| Formula | Symmetry | System | Functional | Remark | Result |
|---|---|---|---|---|---|
| gas-phase reaction CuCl(py) → CuCl + pyridine | - | py: pyridine | ωB97M-V//PBE0-D3(BJ) | this method missed its lab check; unsure, as CCSD(T) disagrees | BDE at 298 K 176.7 kJ mol⁻¹; Gibbs free energy of reaction at 298 K and 1 bar 132 kJ mol⁻¹; Gibbs free energy of reaction at 500 K and 1 bar 100 kJ mol⁻¹; Gibbs free energy of reaction at 700 K and 1 bar 68 kJ mol⁻¹ |
| amorphous phase of SiO2 | - | one NO molecule | rev-vdW-DF2 on r2SCAN+rVV10 geometries | not checked against measurements; a learned potential made the glass; the search can miss sites where the gas takes an electron or reacts | median activation energy of permeability for 5 model cells (peak of the lowest-barrier path across the glass, gas-phase reference) 0.67 eV; overall diffusion barrier along the optimal minimum-energy path (MEP) through the glass, referenced to the lowest-energy site (5-cell median) 0.94 eV |
| Σ17 (223)[1-10] STGB in CsCl-type RuAl | - | - | RPBE | not checked against measurements | work of separation per unit area 3.58 J m⁻² |
| C54 TiSi2 | Fddd | Re on Ti's site | RPBE | not checked against measurements | relaxation volume -5.8 Å³; strain derivative of the formation energy under tensile biaxial strain in the (001) plane 78 meV/%; strain derivative of the defect formation energy under uniaxial tension along [100] 39 meV/% |
| periclase (magnesium monoxide) | - | carbon at an interstitial site (C_i), neutral, 2 unpaired electrons, 1e20 defects/cm³, 300 K, relaxation-time approximation | PBEsol (partly with r2SCAN force constants) + T-matrix and Boltzmann transport | the same calculation in r2SCAN missed its lab check; leaves out scattering by the defect's spin or reorientation | frequency at which the cumulative κL reaches 50% of its total 5.7 THz; mean free path below which phonons carry 50% of the heat 30 nm |
| InGaZnO4 (amorphous, low density, 5.53 g/cm³) | - | Zn atom (bonded to 4 O; 2.66 Å from the defect) at an O vacancy (charge +2; the missing O was bonded to 1 In and 3 Zn; nearest metals Zn at 2.1 Å, In at 2.2 Å, Zn at 2.7 Å, Zn at 2.8 Å and Ga at 3.3 Å) | r2SCAN | not checked against measurements; a learned potential made the glass; without the cell's charged background, about 0.2 eV higher per unit of positive charge; with the core hole its sign may differ | Zn 1s binding energy shift in the initial-state approximation, relative to the Zn mean in the pristine film 0.50 eV; initial-state contribution to the Zn 1s binding energy shift, referenced to the same atom with no defect present 0.54 eV |
| fcc Cu(111) with 4.5 Cl atoms per nm², deposited at random and annealed | - | mean of 2 samples, 89 Å² surface cell | r2SCAN | not checked against measurements | share of surface-reflected electrons that conserve k∥ 0.51; proportion of electrons scattered into another band on reflection 0.00 |
| monoclinic HfO2 | P21/c | interstitial H, charge -1, C1 symmetry, local vibrational mode: the 3rd highest of 3 | r2SCAN | - | kinetic energy distribution (KED) fraction for the H atom in the defect 0.80; fraction of the mode's kinetic energy on one O atom 2.17 Å from the defect H atom 0.09; fraction of the mode's kinetic energy on one O atom 2.24 Å from the defect H atom 0.06 |
| a-Al2O3 slab with 7.2 surface OH per nm² | - | tricarbonyl(cycloheptatriene)molybdenum adsorbed on a full inhibitor layer of butylphosphonic acid (bound by BuPO3H2 + OH* → PC4H10O3* + H2O; 5.4 per nm²), less one molecule per cell,, 1.11 nm² cell, gas at 10 Pa | transition-state theory on ωB97M-V//r2SCAN+rVV10 | not checked against measurements; one patch of a glass that a learned potential made; the reference layer relaxed to a lower form; the slab has a lower form; with estimated vibrations | lg θeq for molecular adsorption at 250 °C, with no reactions considered -6.5 |
| C_ad on the (100) face of Ir | - | 1.7 C atoms/nm², most stable site | RPBE on rescaled rev-vdW-DF2 geometries | the same calculation in rev-vdW-DF2 missed its lab check on pure metals; the real surface reconstructs, unlike this one | Ead for CH4(g) → C(ad) + 2 H2(g) (Ead < 0 exothermic) 1.24 eV |
| free-standing brookite TiO2(001) slab with 6 cation layers | - | indexed on a 9.2 × 5.4 × 5.1 Å cell, with 1 NH3 taken up on each face per 50 Å² cell | r2SCAN+rVV10 | not checked against measurements | surface stress component parallel to the 5.44 Å lattice vector (positive = tensile) 1.45 N/m; surface stress τ transverse to the 5.44 Å unit-cell edge (τ > 0 tensile) 0.45 N/m; absolute in-plane shear surface stress parallel to the 5.44 Å cell edge 0.90 N/m |
| bare TiN(100) | - | reaction Ru(tmm)(CO)3 → Ru(tmm)(CO)2* + CO* (Ru(tmm)(CO)3 = tricarbonyl(trimethylenemethane)ruthenium) at a full inhibitor layer of CF3COOH (bound by CF3COOH → C2O2F3* + ½ H2; 5.6 per nm²), less one molecule per cell,, 1.78 nm² cell | r2SCAN+rVV10 | not checked against measurements; from a constrained structure, not a true saddle | ETS relative to the separated reactants 0.31 eV; ΔETS, inhibited minus uninhibited surface, each at its best site 1.08 eV |
| reaction Rh(C2H4)2(Cp)* → Rh(cyclo[CCHCHCHCH])(C2H4)2* + H* on Si-terminated MnP-type RhSi(011) (axes b < a < c) | - | - | harmonic transition-state theory on RPBE//rev-vdW-DF2 | the reactant is unbound in this method, so this means little | log10(k1/s⁻¹), forward step, T = 200 °C 7.5; log10(k1/s⁻¹), forward step, T = 300 °C 8.4; log10(k1/s⁻¹), forward step, T = 400 °C 9.1 |
| amorphous indium gallium zinc oxide with an atomic ratio of In:Ga:Zn = 4:1:1 | - | In atom (neighbours O at 2.15, 2.15, 2.20 and 2.48 Å; nearest metal Zn at 2.93 Å; 3.68 Å from the defect) with the most spin in its sphere at an O vacancy holding one H (charge 0; as H on metal; the missing O was bonded to 3 In and 1 Zn; nearest metals Zn at 1.6 Å, In at 2.1 Å, In at 2.2 Å, In at 3.6 Å and In at 3.6 Å) | r2SCAN | not checked against measurements; a learned potential made the glass; this method's Ga and In couplings were 30 to 70% too small in two measured radicals; the isotropic part lacks core polarization; this form is never the stable one in HSE06 | isotropic hyperfine constant A_iso of ¹¹⁵In 4590 MHz; smallest-magnitude principal value of the ¹¹⁵In hyperfine tensor 4501 MHz; second-strongest principal hyperfine coupling to the indium-115 nucleus 4502 MHz; largest-magnitude principal value of the ¹¹⁵In hyperfine tensor 4768 MHz |
| gas-phase dissociative electron attachment e⁻ + GaMe2(SiH3) → GaMe(SiH3) + CH3⁻ | - | - | r2SCAN-D4//ωB97X-D3(BJ) | not checked against measurements | thermodynamic energy threshold E_thr at 0 K 3.02 eV |
| elemental silicon (Si) | Fd-3m | struck Si lattice atom, bonded to 4 Si, 144-atom cell at 0 K, kicked about 3° off [311], 32° from pointing at a bonded neighbour, on a line that passes 1.2 Å from the Si atom 2.0 Å ahead | r2SCAN molecular dynamics | not checked against measurements; an atom ends near the limit at which its site counts as vacant; the damage lies in a narrow window, as a stronger kick left none; may be too low, as the damage wasn't relaxed | Ed (Frenkel defect, not necessarily of the primary knock-on atom) 23.7 eV |
| second intermediate in the aqueous cleavage of the Si-O bond of Si(OH)2-O in the ring Si(OH)2O(SiH2O)2 (a cluster model of strained SiO2) by HF with H3O⁺ | - | 3 further explicit waters, etchant at 1 mol/L, its parts already together, associative path; at this point: adduct | ωB97M-V/SMD//B3LYP-D4 | - | Si–O(leaving group) Wiberg bond index 0.30; IAO partial charge of the central Si 1.94 e; net atomic charge of the leaving O from IAO population analysis -0.85 e; Si-F WBO (newly formed bond) 0.55 |
| bare CoSi2(111), ending in a Si-Co-Si trilayer | - | surface Si atom (bonded to 3 Co and 2 Si, and to Cl and Ti of the adsorbate; 0.1 Å below the adsorbate-free surface's top heavy atom) beside reacted TiCl4 (split into Cl3Ti (on Co and Si) and Cl (on Co and Si)), coverage 0.91 per nm² | r2SCAN ΔSCF on r2SCAN+rVV10 geometries | its lab check passed, but had no case like this; other products may be lower | Si 2p3/2 BE (vs. EF, one-point calibration to experiment) 99.57 eV; Si 2p3/2 binding energy shift relative to the substrate peak 0.18 eV; Si 2p3/2 XPS shift due to initial-state effects, measured from the substrate's own peak 0.18 eV; Si 2p3/2 core-level shift from the substrate line (final-state part only) 0.00 eV |
| CH3C(CH2)NH2 on β-Mo2N(001) with both Mo and N atoms in the terminating layer | - | - | optB88-vdW//rev-vdW-DF2 | the same calculation in rev-vdW-DF2 missed its lab check on binding energies | harmonic-oscillator adsorption free energy at 10 Pa, 200 °C -0.76 eV; harmonic-oscillator adsorption free energy at 10 Pa, 300 °C -0.47 eV; harmonic-oscillator adsorption free energy at 10 Pa, 400 °C -0.18 eV |
| the gas-phase dissociative electron attachment e⁻ + LuOCl → LuCl⁻ + O | - | - | r2SCAN-D4//ωB97X-D3(BJ) | not checked against measurements | thermodynamic energy threshold E_thr at 0 K 5.57 eV |
| an adlayer of (CH3)3CN on Si-terminated Mo3Si(110) | - | 1.35 nm² cell | optB88-vdW//rev-vdW-DF2 | not checked against measurements; the surface itself rearranges; a forced packing, past saturation; may be far too high, as forms that rebuild the surface were set aside | mean energy of formation per adspecies at a surface density of 5.9 nm⁻², relative to CH4(g), NH3(g) and H2(g) 4.25 eV |
| BBB* → B2* + B* on Rh(111) | - | - | r2SCAN+rVV10//rev-vdW-DF2 | not checked against measurements; the slab's lower magnetic state isn't used | energy of reaction with all species adsorbed separately 0.01 eV |
| amorphous In-Ga-O with In:Ga = 1:2 | - | O atom (bonded to 3 Ga; 3.78 Å from the defect) at interstitial H (charge +1; as a hydroxyl; nearest metals Ga at 2.4 Å, Ga at 2.4 Å, Ga at 2.7 Å, Ga at 2.8 Å and Ga at 3.0 Å) | HSE06 on r2SCAN geometries | such values missed their lab check; a learned potential made the glass; includes a lasting rearrangement of the glass | nuclear quadrupole coupling constant C_Q of ¹⁷O 5.78 MHz |
| gaseous N,N'-diisopropylacetamidine (HiPr-amd) | - | C atom (bonded to 3 H and C; C-C 1.52 Å; one of 2 alike), isolated molecule | r2SCAN on r2SCAN+rVV10 geometries | - | initial-state Bader charge of C (no core hole) 0.17 e; Bader atomic charge q(C) in the core-hole final state, hole charge counted -1.09 e; difference between the highest and lowest initial-state C 1s shifts of like atoms 0.12 eV |
| Mo(110) with one threefold-site O atom per two top-layer Mo atoms (2×1 periodicity) | - | surface O atom (bonded to 3 Mo, and to Ga of the adsorbate; 0.1 Å above the adsorbate-free surface's top heavy atom) beside intact adsorbed GaEt3, coverage 0.89 per nm² | PBEsol ΔSCF on r2SCAN+rVV10 geometries | its lab check passed, but had no case like this; at best metastable, as a reacted form is lower | O 1s BE (vs. EF, one-point calibration to experiment) 530.74 eV |
| hydrogenated amorphous silicon nitride (SiN:H) with 20% H (modelled as Si44N62H26) | - | reaction Si-N + H2O → Si-OH + H-N of one molecule with one Si-N bond, at one 1.8 Å bond picked as typical, with the attacked Si bonded to 4 N, and the leaving N to 3 Si at angles of 113° and 140° to the bond | PBE0-D3(BJ) on r2SCAN+rVV10 geometries | barely checked against measurements; the glass is a bond-switching model; probably about 0.2 eV too low, to judge by coupled cluster on molecules; the attacked bond doesn't fully break; includes a lasting rearrangement of the glass | E(TS) − E(free molecule) − E(empty glass) 1.91 eV |
| amorphous In-Ga-Zn oxide (In:Ga:Zn = 1:3:2) | - | O atom (neighbours Ga at 1.82 Å (which has 4 O), Ga at 1.84 Å (4 O), Zn at 2.25 Å (5 O), Zn at 2.41 Å (5 O)), defect-free, quenched sample 2, 1 eV broadening, energy scale calibrated to ZnO's measured peak | r2SCAN with a full core hole | not checked against measurements; a learned potential made the glass | σ_peak (O K-edge absorption, 1st of 3 peaks) 1.48 Mb; peak absorption cross section at the oxygen K edge (2nd peak out of 3) 0.92 Mb; O K-edge XANES peak cross-section (peak 3 of 3) 0.46 Mb |
| gas-phase dissociative electron attachment e⁻ + tBuNH2 → (CH3)2CNH2⁻ + CH3 | - | parent molecule: tert-butylamine | B2GP-PLYP-D3(BJ)//ωB97X-D3(BJ) | not checked against measurements | thermodynamic energy threshold E_thr at 0 K 3.64 eV |
| initially bare β-Si3N4(10-10) after 2.3 substitutions per nm², each of 3 O for 2 N | - | reaction 2 N(surface) + 3/2 O2(g) → 3 O(surface) + N2(g), 1.32 nm² cell | HSE06//r2SCAN+rVV10 | not checked against measurements; a rebuilt layer, which a real surface needn't reach | mean differential reaction energy over the range from zero to this coverage -12.57 eV |
| YScO3 (perovskite) | - | stress-free, space group Pnma | r2SCAN+rVV10 | not checked against measurements | mean Y–X distance (X = bonded atom) 2.326 Å; shortest Y–ligand distance 2.220 Å; Y-site ECoN 5.9; max. Y displacement from ideal site 0.38 Å; mean Sc–X distance (X = bonded atom) 2.094 Å; shortest Sc–ligand distance 2.075 Å |
| gaseous SiF3(OH) | - | name: trifluoro(hydroxy)silane | CCSD(T)//ωB97X-D3(BJ) | not checked against measurements; the ion is at best metastable | AEA -0.77 eV; vertical photodetachment energy of the anion 1.99 eV |
| Zn_Al at the Σ5 (310)[001] STGB of CsCl-type NiAl | - | one solute atom per 0.78 nm² | PBEsol | not checked against measurements | E_seg at the most stable segregation site, relative to a substitutional site in bulk NiAl (negative if bound) -0.31 eV |